DFT results

With r²SCAN, we obtain for CaSc2Ni9 (space group R-3m) a nearest neighbours (Ni–Ni) of 2.40 Å, a nearest neighbours (Sc–Ni) of 2.76 Å and a nearest neighbours (Ca–Ni) of 2.80 Å.
Calculations on Ba5SrAs4 (space group Immm) with r2SCAN+rVV10 yield a nearest neighbours (Ba–As) of 3.16 Å and a nearest neighbours (Sr–As) of 3.26 Å.
Calculations on Cs10Te4S (space group I4/m) with r2SCAN+rVV10 yield a nearest neighbours (Cs–S) of 3.58 Å and a nearest neighbours (Cs–Te) of 3.80 Å.
With r²SCAN, we obtain for Co2ZnAl (space group P4/mmm) a nearest neighbours (Co–Al) of 2.45 Å and a nearest neighbours (Co–Zn) of 2.48 Å.